| compound | system | method | remark | result |
|---|---|---|---|---|
| bare C54 TiSi2(001) surface | H2 adsorbed on a full inhibitor layer of butylphosphonic acid (bound by BuPO3H2 → PC4H10O3* + H*; 3.8 per nm²), cell footprint 1.57 nm², gas pressure set to 10 Pa | transition-state theory on optB88-vdW//r2SCAN+rVV10 | r2SCAN+rVV10 missed its lab check on layers' densities and losses; may be too slow, as its settled product isn't used; the slab has a lower form | log10 θ_eq of the intact molecule at 250 °C, neglecting reactions -8.8 |
| a-Si3N4 with 4.3 NH2/nm² and 4.3 NH/nm² | reaction Mo(C6H6)2 → Mo(C6H6)* + C6H6 at a full inhibitor layer of acetylacetone (enol) (bound by Hacac + NH2* → C5H7O2* + NH3; 3.4 per nm²), less one molecule per cell,, in-plane cell area 1.16 nm² | HSE06-D3(BJ)//r2SCAN+rVV10 | not checked against measurements; an unconfirmed saddle; its edge-sharing tetrahedra may be unusually reactive; one patch of a glass that a learned potential made; the slab has a lower form | E_TS − E_IS, with the adsorbed state as initial state (IS) 2.85 eV |
| TiN(111), with a full layer of O in the places of the next N, and H on one O in three | reaction O-H* + Hf(OiPr)4 → O-Hf(OiPr)3* + iPrOH (Hf(OiPr)4 = tetraisopropoxohafnium), 1.62 nm² cell | RPBE//r2SCAN+rVV10 | r2SCAN+rVV10 missed its lab check on barriers; a lower path may exist | E_TS − E_IS, with the adsorbed state as initial state (IS) 0.13 eV; transition-state level, with the zero of energy at the separated reactants 0.10 eV |
| amorphous SiO2 with 4.1 OH per nm² | reaction Co(CO)3(NO) → Co(CO)2(NO)* + CO at a full inhibitor layer of (dimethylamino)trimethylsilane (bound by SiMe3(NMe2) + H* → SiC3H9* + C2H7N; 2.8 per nm²), 1.45 nm² cell, gas at 10 Pa | transition-state theory on HSE06-D3(BJ)//r2SCAN+rVV10 | not checked against measurements; its electronic state is in doubt; one patch of a glass that a learned potential made; the slab has a lower form; with estimated vibrations | activation energy of the reaction from the adsorbed state, from the local Arrhenius slope at 250 °C 1.40 eV; common logarithm of the forward reaction rate coefficient (per second, from the adsorbed state) at 250 °C 0.1; base-10 logarithm of the reverse rate coefficient in s⁻¹ at 250 °C 11.6; log10 of the reactive sticking coefficient at 250 °C -13.2 |
| bare ruthenium(0001) | reaction RuO4 → RuO3* + O* at a full inhibitor layer of octylphosphonic acid (bound by OctPO3H2 → PC8H18O3* + ½ H2; 5.7 per nm²), less one molecule per cell,, cell footprint 1.57 nm², gas pressure set to 10 Pa | transition-state theory on rev-vdW-DF2//r2SCAN+rVV10 | not checked against measurements; a structure isn't fully relaxed; from a constrained structure, not a true saddle; other bonds change too; the reference layer relaxed to a lower form; the top may be a constrained point on the way into the layer; with estimated vibrations | base-10 logarithm of the reverse rate coefficient in s⁻¹ at 250 °C -1.9; log10 of the reactive sticking coefficient at 250 °C 0.0 |
| amorphous WO3, OH coverage 4.1 nm⁻² (native WOx model) | reaction C4H10O3P* + H* → C4H10 + HO3P* at a full inhibitor layer of butylphosphonic acid (bound by BuPO3H2 + OH* → PC4H10O3* + H2O; 1.4 per nm²), in-plane cell area 1.46 nm² | optB88-vdW//r2SCAN+rVV10 | r2SCAN+rVV10 missed its lab check on layers' densities and losses; a lower path may exist; one patch of a glass that a learned potential made | activation energy (E_act) 2.65 eV |
| wurtzite CoO(0001) with 5.7 bridging OH per nm² (a model of cobalt's native oxide) | MoCl5 adsorbed on a full inhibitor layer of 3-hexyne (bound by hexyne + H* → C6H11*; 2.8 per nm²), less one molecule per cell,, 1.40 nm² cell | HSE06-D3(BJ)//r2SCAN+rVV10 | not checked against measurements; includes a rearrangement of the surface | energy of molecular adsorption, with negative values meaning bound -2.50 eV |
| a-HfO2 with 6.7 F/nm² | Mo(CO)6 adsorbed, cell footprint 1.19 nm², gas pressure set to 10 Pa | transition-state theory on HSE06-D3(BJ)//r2SCAN+rVV10 | not checked against measurements; includes a rearrangement of the surface; one patch of a glass that a learned potential made; the slab has a lower form | log10 θ_eq of the intact molecule at 250 °C, neglecting reactions -4.9 |
| bare tungsten(110) | reaction MoCp2H2 → MoH(C5H5)2* + H* (MoCp2H2 = bis(cyclopentadienyl)dihydridomolybdenum) at a full inhibitor layer of aniline (bound by aniline → C6H6N* + ½ H2; 2.7 per nm²), less one molecule per cell,, cell footprint 1.48 nm², gas pressure set to 10 Pa | transition-state theory on rev-vdW-DF2//r2SCAN+rVV10 | not checked against measurements; from a constrained structure, not a true saddle; other bonds change too; with estimated vibrations | base-10 logarithm of the reverse rate coefficient in s⁻¹ at 250 °C 9.4 |
| bare copper(111) | reaction RuO4 → RuO3* + O* at a full inhibitor layer of butyl(dimethylamino)dimethylsilane (bound by SiMe2(nBu)(NMe2) → SiC8H20N* + ½ H2; 1.3 per nm²), in-plane cell area 1.48 nm² | optB88-vdW//r2SCAN+rVV10 | not checked against measurements | transition-state level, with the zero of energy at the separated reactants -2.07 eV; E_TS − E_IS, with the adsorbed state as initial state (IS) 1.12 eV; shift of the transition-state energy by the inhibitor, inhibited less uninhibited surface, each at its best site -0.17 eV; reaction energy from the separated reactants to the adsorbed products -2.08 eV |
| GaN(0001) with 3/4 ML OH and 1/4 ML H2O on the top-layer Ga atoms | bis(ethylcyclopentadienyl)ruthenium adsorbed, in-plane cell area 1.05 nm² | r2SCAN+rVV10 | not checked against measurements; the polar slab has an unscreened field; the slab has a lower form | energy of molecular adsorption, with negative values meaning bound -0.84 eV |
| model ruthenium native oxide, disordered RuO2 on Ru(0001), OH density 3.8 per nm² | reaction O-H* + Hf(NMe2)4 → O-Hf(NMe2)3* + HNMe2 (Hf(NMe2)4 = tetrakis(dimethylamido)hafnium) at a full inhibitor layer of 3-hexyne (bound by hexyne → C6H10*; 0.6 per nm²), in-plane cell area 1.57 nm² | r2SCAN+rVV10 | an unconfirmed saddle; one patch of a glass that a learned potential made | r‡(H–N) for the reacting atoms 1.56 Å; r‡(Hf–O) for the reacting atoms 2.68 Å; r‡(O–H) for the reacting atoms 1.07 Å; r‡(Hf–N) for the reacting atoms 2.15 Å |
| Si(110) covered by a monolayer of hydrogen (one atom bound to each uppermost Si) | GeCl4 adsorbed, in-plane cell area 1.25 nm² | transition-state theory on ωB97M-V//r2SCAN+rVV10 | not checked against measurements | log10 of the rate coefficient for molecular desorption in s⁻¹ at 150 °C 12.5 |
| bare molybdenum(110) | reaction [C6H5N]H* + AlCl3 → [C6H5N]AlCl2* + HCl at a full inhibitor layer of aniline (bound by aniline → C6H6N* + ½ H2; 2.6 per nm²), in-plane cell area 1.54 nm² | rev-vdW-DF2//r2SCAN+rVV10 | not checked against measurements; from a constrained structure, not a true saddle; the products lie above the transition state | transition-state level, with the zero of energy at the separated reactants 0.34 eV |
| clean Cu(111) against amorphous HfO2 bearing 6.7 F/nm² | initial uptake of (cyclopentadienyl)tris(dimethylamido)hafnium with no inhibitor, 10 Pa precursor partial pressure | transition-state theory on r2SCAN+rVV10 (no better than guessing on published processes) | this method missed its lab check on sticking probabilities; first steps on ideal surfaces, not a film's selectivity; one patch of a glass that a learned potential made; the limits are for a further step that takes 1 s or no time; the slab has a lower form; this approach missed its lab check on selectivity; uptake on Cu(111) may be too high; uptake on fluorinated HfO2 may be too high | lower limit of the decimal logarithm of the uptake rate on Cu(111) relative to that on fluorine-treated HfO2 at 350 °C -0.8; upper bound on log10 of the ratio of the uptake rate on Cu(111) to that on fluorinated HfO2 at 350 °C 1.0 |
| amorphous MoO3 with 4.1 OH per nm² (a model of molybdenum's native oxide), carrying the product of Ru(chd)(CO)3 → Ru(chd)(CO)2* + CO | reaction Ru(chd)(CO)2* + H2 → RuH(chd)(CO)2* + H* (with that H on an atom that held the fragment), cell footprint 1.46 nm², gas pressure set to 10 Pa | transition-state theory on rev-vdW-DF2//r2SCAN+rVV10 | not checked against measurements; a spin crossing wasn't calculated; one patch of a glass that a learned potential made; the precursor's own reaction is doubtful; the product can fall back, so it assumes a further step that takes 1 s | base-10 logarithm of the per-site net rate in s⁻¹ at 150 °C, assuming no competing reactions -8.0; base-10 logarithm of the per-site net rate in s⁻¹ at 250 °C, assuming no competing reactions -7.8; base-10 logarithm of the per-site net rate in s⁻¹ at 350 °C, assuming no competing reactions -8.2; base-10 logarithm of the per-site net rate in s⁻¹ at 450 °C, assuming no competing reactions -8.4 |
| (2×1)-reconstructed Si0.5Ge0.5(100) with each dimer atom capped by one H | reaction Si-H* + Ru(dmbd)(CO)3 → Si-Ru(CO)3(dmbd·H)* (Ru(dmbd)(CO)3 = tricarbonyl(2,3-dimethylbutadiene)ruthenium), cell footprint 1.22 nm², gas pressure set to 10 Pa | transition-state theory on rev-vdW-DF2//r2SCAN+rVV10 | this method missed its lab check on sticking probabilities; one random arrangement of the alloy; the product can fall back, so it assumes a further step that takes 1 s; the saddle may be that of another motion; with estimated vibrations | base-10 logarithm of the per-site net rate in s⁻¹ at 150 °C, assuming no competing reactions -13.0; base-10 logarithm of the per-site net rate in s⁻¹ at 250 °C, assuming no competing reactions -13.0; base-10 logarithm of the per-site net rate in s⁻¹ at 350 °C, assuming no competing reactions -13.1; base-10 logarithm of the per-site net rate in s⁻¹ at 450 °C, assuming no competing reactions -13.2 |
| Cu2O(100) surface bearing 5.6 bridging OH groups per nm², representing the native oxide of copper | reaction O-[C6H11]* + Ru(EtCp)2 → O-Ru(EtCp)* + [C6H11]EtCp (Ru(EtCp)2 = bis(ethylcyclopentadienyl)ruthenium) at a full inhibitor layer of 3-hexyne (bound by hexyne + H* → C6H11*; 2.8 per nm²), in-plane cell area 1.43 nm² | HSE06-D3(BJ)//r2SCAN+rVV10 | not checked against measurements; from a constrained structure, not a true saddle | transition-state level, with the zero of energy at the separated reactants 5.02 eV; E_TS − E_IS, with the adsorbed state as initial state (IS) 5.77 eV |